{"formula": "Cr₂Mn", "sg": "Cmcm", "case": "+0.8% biaxial strain parallel to (010)", "xc": "r2SCAN", "maximum first-shell Mn–neighbour separation r_max [Å]": 2.830, "lattice strain perpendicular to the (010) planes [%]": -0.674}
{"formula": "MnPt₅", "sg": "Cmmm", "case": "-1% biaxial strain parallel to (010)", "xc": "r2SCAN", "maximum first-shell Mn–neighbour separation r_max [Å]": 2.791, "lattice strain perpendicular to the (010) planes [%]": 1.218}
{"formula": "V6Mo3MnCr2", "sg": "Cmmm", "case": "+2.4% uniaxial strain along [010]", "xc": "r2SCAN", "maximum first-shell Mn–neighbour separation r_max [Å]": 2.571, "average transverse strain [%]": -0.907}
{"formula": "MnHgCl₂", "sg": "C2/m", "xc": "PBEsol", "maximum first-shell Mn–neighbour separation r_max [Å]": 2.496}
{"formula": "FeMn₃B₂", "sg": "Fmm2", "case": "+1% biaxial strain parallel to (001)", "xc": "r2SCAN", "maximum first-shell Mn–neighbour separation r_max [Å]": 2.688, "lattice strain perpendicular to the (001) planes [%]": -1.209}
{"formula": "Ta8MnMo", "sg": "P-1", "case": "at 2.5 GPa", "xc": "r2SCAN", "maximum first-shell Mn–neighbour separation r_max [Å]": 2.706, "change in cell volume [%]": -1.146}
{"formula": "Mn₆GaSn₂Si₃", "sg": "Cmmm", "xc": "PBEsol", "maximum first-shell Mn–neighbour separation r_max [Å]": 2.781}